DFT results

A defect pair of a vanadium-for-silicon substitution and a native carbon interstitial in 4H-SiC in P63mc, hexagonal (4H polytype, charge 0, spin 1/2, on the quasi-cubic site of Si, about Cs symmetry, nucleus: Si with 4 C at 1.86 to 1.90 Å, 3.11 Å from the atom with the most spin, mean of 2 alike) was studied in r2SCAN on HSE06 geometries, where its Voronoi spin population of the atom equals 0.007 electrons.

Within PBEsol on HSE06 geometries, a defect pair of a sulfur-for-oxygen substitution and a fluorine interstitial in m-HfO2 (charge 0, spin 1/2, on the O site with 3 Hf at a mean 2.08 Å, about C1 symmetry, nucleus: Hf with 6 O at 2.12 to 2.31 Å, 1 F at 2.24 Å and 1 S at 2.45 Å, 2.45 Å from the atom with the most spin) (remark: this charge is never the stable one) is found to have a Voronoi spin population of the atom of 0.018 electrons.